Calculated properties

According to optPBE-vdW, TiMn2P2 in #139 has a DOS within ~0.2 eV of E_F of 0.937 states/eV per atom.
At the HSE12 level, PtPdSi2 in #123 shows a DOS within ~0.2 eV of E_F of 0.253 states/eV per atom and a Fermi velocity averaged over the Fermi surface of 11.59 10⁵ m/s.
According to DFT (PBEsol), Ru2RhAl in P4/mmm has a DOS within ~0.2 eV of E_F of 1.261 states/eV per atom, a Fermi velocity averaged over the Fermi surface of 2.941 10⁵ m/s, a modulus of rigidity (Hill average) of 90.65 GPa, a VRH Young's modulus of 243.7 GPa, an elastic stiffness coefficient c11 of 453.5 GPa and an elastic stiffness coefficient c12 of 109.6 GPa.
According to AM05, FeCoNi2 in I4/mmm (+1.2% biaxial strain in the (001) plane) has a DOS within ~0.2 eV of E_F of 0.792 states/eV per atom, a Fermi velocity averaged over the Fermi surface of 2.975 10⁵ m/s, a spin polarization around the Fermi energy of -61.10 % and a maximum local spin moment of 2.713 μB.